LAK on r2SCAN geometries predicts that a Zn atom (bonded to 3 O and 1 H; to 4 O without the defect; 1.97 Å from the defect) at an O vacancy holding two H (charge +2; as one H on metal and a hydroxyl; the missing O was bonded to 2 In and 2 Zn; nearest metals In at 1.9 Å, Zn at 2.1 Å, Zn at 2.2 Å, In at 2.6 Å and Zn at 3.7 Å) in amorphous phase of In-Ga-Zn-O with 5:1:3 cation stoichiometry (remark: such values missed their lab check; a learned potential made the glass) has a C_Q (e²qQ/h) of ⁶⁷Zn of 30.7 MHz. HSE06 + one-dimensional multiphonon theory predicts that Bi on Si's site next to C on Si's site in diamond cubic Si in Fd-3m (net spin 1 μB at charge 0 and 0 μB at charge -1) (remark: such values missed their lab check badly, and real capture can be far faster) has a direct nonradiative multiphonon electron capture cross section at T = 300 K, initial charge state 0 of 4.1e-14 cm², a direct nonradiative multiphonon electron capture cross section at T = 150 K, initial charge state 0 of 7.3e-14 cm², a direct nonradiative multiphonon electron capture cross section at T = 450 K, initial charge state 0 of 2.8e-14 cm², an electron trapping coefficient at 300 K via direct multiphonon emission, trap charge state 0 prior to capture of 8.5e-07 cm³/s and a local Arrhenius activation energy of the electron-capture cross-section σ_n at about 300 K, trap charge 0 before capture of -0.02 eV. r2SCAN gives Pd at the coincidence interface between Ru(0001) and β-Si3N4(0001) (solute replacing the most compressed Ru atom, one per 1.58 nm², 25:3 surface-cell coincidence, 30° rotation, strain on Si3N4 2.6% and 2.6%) (remark: not checked against measurements; an idealized interface, with no sites tried inside the Si3N4) a segregation energy ΔE_seg from a bulk Ru substitutional site (negative if bound) of -0.14 eV. r2SCAN with HSE06 band edges gives F at an interstitial site in ordered ZnSe0.25S0.75 in P-43m (ordered phase of the alloy) (remark: a lower state may be missing; the host's gap may be too narrow) a transition level (+/-) above E_v of 0.34 eV and a transition level (+/-) below E_c of 2.69 eV. r2SCAN+rVV10 predicts that a surface Si atom (bonded to 3 Co and 3 Si, and to O of the adsorbate; 0.1 Å below the adsorbate-free surface's top heavy atom) beside intact adsorbed Co2(CO)8 on clean Si-Co-Si trilayer-terminated CoSi2(111) (at a coverage of 0.91/nm²) (remark: at best metastable, as a reacted form is lower) has a shortest Si–Co bond of 2.22 angstrom, a longest Si–Co bond length of 2.32 angstrom, a smallest bonded Si–Si distance of 2.54 angstrom, a d_max(Si–Si) of 2.59 angstrom and a Si(surface)-O(adsorbate) bond distance of 1.78 angstrom. r2SCAN gives Ti at an interstitial site in ordered Ga0.75Al0.25P in P-43m (ordered phase of the alloy) a titanium Bader net charge at a total defect charge of +4 of 1.55 e, a titanium Bader net charge at a total defect charge of +3 of 1.47 e, a titanium Bader net charge at a total defect charge of +2 of 1.29 e, a titanium Bader net charge at a total defect charge of +1 of 1.11 e, a titanium Bader net charge at a total defect charge of 0 of 1.07 e and a titanium Bader net charge at a total defect charge of -1 of 1.03 e. optB88-vdW//rev-vdW-DF2 gives the reaction SiH3N(C(CH3)(NCH(CH3)2))(CH(CH3)2)* → iPr-amd* + SiH3* on Cu(111) (iPr-amd: N,N'-diisopropylacetamidinate) (remark: the same calculation in rev-vdW-DF2 missed its lab check; a lower, chelated state may have been missed) a forward barrier E_a,fwd, referenced to the adsorbed reactant of 0.50 eV. TASK gives interstitial C near the SiO2 interfaces with the +c and −c polar faces of 4H-SiC (interface model 3) (distance 0.6 Å into a-SiO2 from interface 2 with C-face 4H-SiC (000-1), bonding: 1 C + 1 O (q = +2), 1 C + 1 H + 1 O + 1 Si (q = -2)) (remark: one site in one model; a metastable level in HSE06; includes a wider rearrangement of the stack; the defect moves or rebonds away from this site; the same calculation in HSE06 missed its lab check) a (-1/-2) charge transition level above the VBM of 4H-SiC of 2.93 eV. PBEsol on r2SCAN geometries predicts that Nb on Ta's site in Ta5N6 in P63/mcm (the lowest of the inequivalent sites) (remark: not checked against measurements) has a Nb impurity formation energy, referenced to bulk Nb and bulk Ta of -0.06 eV. PBEsol predicts that a single aluminum adatom at a close-packed step of Au(100) has a relative energy of the lower-edge step site (terrace = 0) of -0.092 eV. r2SCAN gives an In atom (bonded to 6 O; to 5 O without the defect; 3.62 Å from the defect) at an O vacancy (charge +2; the missing O was bonded to 3 In and 1 Ga; nearest metals In at 2.4 Å, In at 2.4 Å, Ga at 2.5 Å, In at 2.6 Å and Ga at 3.1 Å) in a-In-Ga-O (cation ratio In:Ga = 1:1) (remark: not checked against measurements; a learned potential made the glass; includes a lasting rearrangement of the glass; without the cell's charged background, about 0.2 eV higher per unit of positive charge; with the core hole its sign may differ) an initial-state contribution to the In 1s binding energy shift from the average over In atoms in the defect-free film of 0.06 eV and an initial-state chemical shift of the In 1s XPS binding energy from the same atom's defect-free value of 0.04 eV. RPBE on r2SCAN geometries gives the sulfur recoil atom in MoS2 (2H, bonded to 3 Mo, 150 atoms at 0 K, r2SCAN+rVV10 lattice, kick [0.8 -1 0.2 -0.14], 60° off bond, 1.4 Å impact parameter with the S atom 2.8 Å ahead, one run after a 13.1 eV kick) (remark: not checked against measurements) an E_stored (relaxed defect configuration) of 5.84 eV. LDA gives rutile TiO2 with 3 Ti replaced by P and 1 by Li in a supercell of 16 formula units (lowest in energy of the arrangements tried, relaxed to σ_ij = 0, P1 space group, indexed on the ideal rutile cell with a ≤ b) (remark: the same calculation in r2SCAN+rVV10 missed its lab check; the rutile cell can't hold a distortion that may lower it; the cell is polar, so this may be a frozen ferroelectric's response; undoped rutile TiO2 comes out much too soft) a soft-mode frequency (E ∥ a) of 85 1/cm, a polar soft-mode frequency ω_SM along b of 85 1/cm, a c-axis soft-mode frequency of 241 1/cm, a ratio of the soft-mode dielectric strength to the ionic permittivity along a of 0.19, a relative contribution of the soft mode to the lattice dielectric constant along b of 0.24 and a relative contribution of the soft mode to the lattice dielectric constant along c of 0.09. RPBE//rev-vdW-DF2 gives *CHCHCCH(O)CH2CH2CCH → *CHCHCCH(O)CH2CH2CC + *H over Rh(100) (remark: not checked against measurements) a reaction energy with each species adsorbed separately of -0.02 eV. r2SCAN+rVV10 predicts that BN in P63/mmc (layered hexagonal structure, in shear on (0001) along [1-100], other stresses relaxed) has an effective elastic constant of the slowest sound wave at shear strain γ = 7% of 2.1 GPa. ωB97M-V/SMD//B3LYP-D4 predicts that the aqueous cleavage of the Si-O bond of Si(OH)2F-OSiH3 (a cluster model of SiO2) by OH⁻ (4 further explicit waters, etchant at 1 mol/L, associative path) (remark: this method missed its lab check) has a gas-phase electronic contribution to ΔG‡ at 25 °C of 71.7 kJ/mol, a continuum solvation contribution to ΔG‡ at 25 °C of -17.3 kJ/mol, a ΔZPE‡ at 25 °C of -1.8 kJ/mol, a thermal enthalpy term ΔH‡_therm of the Gibbs energy of activation at 25 °C of -6.3 kJ/mol and an entropic contribution (−TΔS‡) to the Gibbs free energy of activation at 25 °C of 14.0 kJ/mol.